| formula | system | functional | remark | E_HOMO (slab, before reaction, vs. vacuum) [eV] | lowest unoccupied orbital energy of the initial slab on the absolute vacuum scale [eV] |
|---|---|---|---|---|---|
| Ge(100)-(2×1):F with one F per dimer atom | etch step (*Ge)2GeF2 + H(g) → (*Ge)GeHF2 + *Ge• (H• breaking the Ge-Ge back bond; once the site has reacted with 1 F2), lateral cell size: 1.28 nm² | r2SCAN+rVV10 | its k-points omit Γ, so the gap may be too wide | -7.32 | -5.96 |
| amorphous SiO2 with 4.1 F per nm² | etch step (*O)3SiF + H2O(g) → (*O)2SiF(OH) + *OH (H2O breaking the Si-O back bond), at the Si that starts bonded to F at 1.56, O at 1.61, O at 1.62 and O at 1.64 Å, whose 1.62 Å bond breaks, 1.45 nm² cell | r2SCAN+rVV10 | one edge is a state of the slab's back; one patch of a glass that a learned potential made; one site of one small amorphous model; the surface is metastable, as it has a lower form | -8.84 | -2.35 |